{"compound": "In2 O1 Ti6", "space_group": "Fm-3m", "method": "MACE-MPA-0 (machine-learned potential)", "remark": "without LO-TO splitting", "top optical phonon [cm⁻¹]": 381}
{"compound": "Bi3 Mo4 N12 Y1", "space_group": "C2", "method": "PBEsol", "volume [Å³ per atom]": 15.4}
{"compound": "Cs3Na2Cl3IBr", "space_group": "I-4m2", "method": "SCAN+rVV10", "remark": "doubtful: it includes the strain energy of another functional's geometry", "energy of formation [eV per atom]": -2.00}
{"compound": "niobium monosulfide", "space_group": "P-6m2", "method": "SG4", "density of states within about 0.2 eV of the Fermi level [states/eV per atom]": 0.591, "mean Fermi velocity [10⁵ m/s]": 5.961}
{"compound": "Co2 Cu3 Ni1 Sn2", "space_group": "Pm", "system": "ε_[001] = -1%, uniaxial", "method": "SOGGA11", "density of states within about 0.2 eV of the Fermi level [states/eV per atom]": 0.791, "spin polarisation near the Fermi level [%]": -30.68, "largest spin moment on one atom [μB]": 0.794}
{"compound": "vanadium triiodide", "space_group": "C2/m", "experiment": "VI3 (phase not stated): formation enthalpy -67 kcal/mol (298 K)", "method": "r2SCAN+D3(BJ)", "energy of formation [eV per atom]": -0.96}
{"compound": "Au2 Ca1 Ga2 Sr1", "space_group": "P-3m1", "method": "rSCAN", "remark": "doubtful: it includes the strain energy of another functional's geometry", "energy of formation [eV per atom]": -0.72}
{"compound": "HfRuRhIn", "space_group": "P-43m", "system": "+3% biaxial strain in the (111) plane, other dimensions held", "method": "GAM", "calculated band gap [eV]": 0.00}
{"compound": "MgZnO2", "space_group": "Cm", "method": "HSE06", "remark": "doubtful: it includes the strain energy of another functional's geometry", "energy relative to the Pm order [meV/atom]": 0.836}
{"compound": "Al1 C4 Cs2 Ga1 O12", "space_group": "P-1", "system": "uniaxial ε_[100] = +2%, ε_⊥ = 0", "method": "r2SCAN", "median energy of the optical transitions [eV]": 13.12, "energy relative to the unstrained cell [meV/atom]": 2.194, "uniaxial stress, positive in tension [GPa]": 3.020}
{"compound": "Ge1 Pb4 Te5", "space_group": "I4", "method": "PET-MAD-S 1.6 (machine-learned potential)", "lowest optical phonon at the zone centre (negative if imaginary) [cm⁻¹]": -26.91}
{"compound": "Hg3 Mg1 Se1 Te3", "space_group": "R3m", "method": "PBEsol", "remark": "without LO-TO splitting", "top optical phonon [cm⁻¹]": 236}
{"compound": "Al3 Ba1 Pt2 Sr1", "space_group": "Cm", "method": "SOGGA", "density of states within about 0.2 eV of the Fermi level [states/eV per atom]": 0.493}
{"compound": "In1 S1 Tl1", "space_group": "C2/m", "method": "PBEsol", "energy of formation [eV per atom]": -0.31}
{"compound": "Al1 Ge1 N1 O2", "space_group": "Imma", "system": "lattice parameters set to ScGeNO2 values", "method": "r2SCAN", "mean distance to the nearest neighbour [Å]": 1.975, "mean distance from the Al site to its 5 nearest neighbours [Å]": 2.053}
{"compound": "As3 Bi1 La4 Mg4 O2", "space_group": "Amm2", "system": "lattice parameters set to Mg4La4BiSb3O2 values", "method": "optB86b-vdW", "density of states within about 0.4 eV of the Fermi level [states/eV per atom]": 0.508}